Zr2Ni2ZnGe in Amm2
functional: PBE
magnetization M: 0.1 μB/atom

Mn2Ge2Se3Te in Pm, No. 6, uniaxially strained by -2.4% along [100]
functional: rev-vdW-DF2
magnetization M: 1.2 μB/atom

MnP-type FeP in Pnma, No. 62, ε_biax = +3% in the (001) plane
functional: PBEsol
magnetization M: 0.0 μB/atom

FeNi3B4 in Pm, No. 6
functional: PBE
magnetization M: 0.1 μB/atom